r2SCAN meta-GGA predicts that the IrPt3Si2 (30-34) surface [P-62m, #189] has a work function of 5.1 eV.
r²SCAN+rVV10 predicts that CaMgTe2 [Pnma, #62] has a volume per atom of 29 Å3/atom.
r2SCAN meta-GGA gives the HfSc (11-22) surface [P-6m2, #187] a work function of 3.4 eV.
r²SCAN+rVV10 gives the (201) surface of ZrNiGe [Pnma] (no spin) a work function of 3.9 eV.
Measurements on O12Sc6W (R-3) find a formation enthalpy of -6577.2 kJ/mol, or -3.5878 eV/atom. r2SCAN meta-GGA gives O12Sc6W [R-3, #148] a formation energy of -3.6 eV atom⁻¹.
r2SCAN meta-GGA predicts that Cu2GeS2Se2Zn [Pmn21, #31] has a bulk elastic modulus of 74 GPa.
In the lab, CdGeLi2S4 (Pmn21) shows a band gap of 3.1 eV. HSE06+D3 predicts that wurtzite-stannite CdGeLi2S4 has a theoretical VBM–CBM gap of 3.6 eV.
r2SCAN meta-GGA predicts that BaSiZn [P4/nmm, #129] has a ρ of 4.97 g/cm³, an energy of cohesion of 3.14 eV atom⁻¹ and a density of states at the Fermi level of 0.116 per eV per atom.